Formula; Space group; Method; Remark; Result
full-Heusler MnRh₂Sb; Fm3̄m; r2SCAN; -; "reflectivity at 450 nm 38 %; reflectivity at 550 nm 40 %; reflectivity at 633 nm 41 %; reflectivity at 650 nm 41 %"
AgLaSe₄Sr₂; P2/m; r2SCAN+rVV10; -; effective mass of electrons 0.52 m0
Ba8As5Cl; I-4; r2SCAN+rVV10; -; "energy above the convex hull 0.0 meV per atom; cohesive energy 4.04 eV/atom; volumetric mass density 5.15 g/cm3"
Fe2Co2NiIrGa2; P-4m2; r2SCAN; -; K0 197 GPa
CaAu3InAl; C2/c; r2SCAN; -; mean atomic volume 21.7 Å3/atom
Sr5IrSnN2; P4/mmm; r2SCAN+rVV10; -; "main component Vzz of the EFG tensor at Sn 4.23 ×10²¹ V/m²; Sn-site field-gradient asymmetry parameter 0.00; main component Vzz of the EFG tensor at N -2.75 ×10²¹ V/m²; N-site field-gradient asymmetry parameter 0.00; magnitude of the N quadrupole coupling constant 1.36 MHz; highest nuclear quadrupole resonance frequency of nitrogen 1.02 MHz"
sillenite-type Bi₁₂GaO₂₀; -; r2SCAN; -; "partial DOS of Bi 6s states at EF per eV and Bi atom 0.16; partial DOS of Bi 6p states at EF per eV and Bi atom 0.062; partial DOS of Ga 4s states at EF per eV and Ga atom 0.00; partial DOS of Ga 4p states at EF per eV and Ga atom 0.021; partial DOS of O 2p states at EF per eV and O atom 0.48"
Pd₃PtSr₄; Pmm2; r2SCAN; metallic, and in good metals electrons carry most of the heat; "bulk modulus divided by modulus of rigidity 2.09; longitudinal acoustic velocity 3.35 km s⁻¹; transverse elastic wave velocity vt 1.81 km s⁻¹; Debye velocity 2.02 km s⁻¹; Debye characteristic temperature 201 K; κ_min 0.43 W/(m K)"
ordered VW₀.₅Mo₀.₅; P4/mmm; r2SCAN; -; "average QTAIM atomic volume of V 10.4 Å^3; average QTAIM atomic volume of W 18.9 Å^3; average QTAIM atomic volume of Mo 17.6 Å^3"
As₂Cu₂Se₅; C2/m; r2SCAN+rVV10; -; "C11 35.8 GPa; C12 21.9 GPa; C13 15.0 GPa; C22 89.8 GPa; C23 22.9 GPa; C33 78.4 GPa"
C6H12F6O8S4Sr; C2/c; r2SCAN with spin–orbit coupling; -; "valence-band spin splitting 0.00 meV; spin-splitting coefficient αVB 0.00 eV Å; conduction-band spin splitting Δc 0.00 meV; CB spin-splitting coefficient α 0.00 eV Å"
AgLaSn₂; P4/nmm; r2SCAN; -; mean atomic volume 26.6 Å3/atom
Br₈PuTl₂U; P2/m; r2SCAN+U; -; effective mass of electrons 25.00 m0
CdCs₂K₂Sb₂; R3̄m; r2SCAN+rVV10; -; mean atomic volume 49.5 Å3/atom
SbTeY; Pnma; r2SCAN+rVV10; -; "hydrostatic pressure coefficient of the energy gap -29.0 meV/GPa; theoretical hydrostatic deformation potential of the gap (dE_g/dlnV) 1.88 eV; theoretical logarithmic volume derivative of the minimum direct bandgap 1.34 eV; bulk modulus (K) 64.7 GPa"
C₂₀H₃₆Sn₂; P1̄; r2SCAN+rVV10; -; K0 11 GPa